Computed values

SbSeO (space group C2, No. 5), free-standing 2D crystal, thickness of 2 layers by HSE06+D3(BJ) => ionization potential 5.67 eV
Ni2AgIn2, (0001)-oriented film, thickness t ≈ 10 Å (ordered-cell indices), Al substitution at the outermost In sites by HSE => calculated band gap 0.00 eV
Hf3ZrO (space group R-3m), Ti substituting for Zr, 1 in 7 by r²SCAN => lattice constant a 6.361 Å, lattice constant c 7.788 Å, mean distance from the doped site to its 12 nearest neighbours 3.141 Å, change in volume per atom -0.747 %
ZnGa2Se3Te (space group C2) by LDA => mean electron effective mass 0.12 electron masses
Ni2SnSb (space group Pmmn, No. 59) by r²SCAN => lattice constant a 3.970 Å, lattice constant b 5.059 Å, lattice constant c 6.771 Å
Hf2Ru6C (space group Fm-3m) by GGA-PBEsol => formation energy -0.34 eV per atom
RhPt2Zn4 (space group I4/mmm) by vdW-DF-cx => density of states within about 0.4 eV of the Fermi level 0.276 states/eV per atom
Cs2Rb2Cd4SbAs3 (space group I4mm) by HSE => formation energy -0.47 eV per atom
Zn2PBr (space group P-4m2, No. 115), substitutional S on the Br site (S_Br), 1 in every 8 substituted by PBEsol+D3 (remark: doubtful: it includes the strain energy of another functional's geometry) => substitution energy 0.56 eV
In6TeS2Se3 (space group Cm, No. 8), neutral antisite Te on the S sublattice (Te_S) (site 2 of 2), 36-atom supercell, referenced to the pure elements by HSE06+D3(BJ) (remark: doubtful: it includes the strain energy of another functional's geometry) => formation energy 0.64 eV
La2Pt4NiGa3 (space group C222, No. 21), substitutional Si on the Ga site (Si_Ga) (5-fold site), 1 in every 9 substituted by r²SCAN => lattice constant a 5.905 Å, lattice constant b 5.879 Å, lattice constant c 10.84 Å, mean distance from the doped site to its 5 nearest neighbours 2.406 Å, change in volume per atom -0.573 %
Ba2CaRuO6 (space group I4/m, No. 87), substitutional S on the O site (S_O) (site 1 of 2), 8.33% S doping by GGA-PBEsol (remark: not the ground state) => lattice constant a 5.876 Å, lattice constant c 8.907 Å, mean distance from the doped site to its nearest neighbour 2.305 Å, change in volume per atom 8.296 %
Ta3VIr2Co4 (space group Amm2, No. 38) by r²SCAN => density 15.00 g/cm³, mean distance to the nearest neighbour 2.424 Å, lattice constant a 2.965 Å, lattice constant b 9.614 Å, lattice constant c 9.429 Å, mean distance from Ta to its 6 nearest neighbours 2.527 Å
ordered BeZn0.25Cd0.75S0.5Te1.5 (space group Fmm2, No. 42) by MACE-MPA-0 (machine-learned potential) => shear modulus (Hill average) 20.43 GPa, Young's modulus (Hill average) 54.19 GPa, highest zone-centre vibration of the computed cell 507.8 cm⁻¹, energy of mixing from Be2Cd2STe3 and Be2Zn2STe3 in the Pmm2 structure 2.909 meV/atom, Poisson's ratio (Hill average) 0.326, longitudinal speed of sound in a polycrystal 3.951 km/s
Au7CuIn2Sb2 (space group Fmmm) by optPBE-vdW => density of states within about 0.4 eV of the Fermi level 0.426 states/eV per atom
Mg3Y3Zn2Al (space group P-62m), (10-10) surface, 13.1 Å film by GGA-PBEsol => surface energy 1.31 J/m²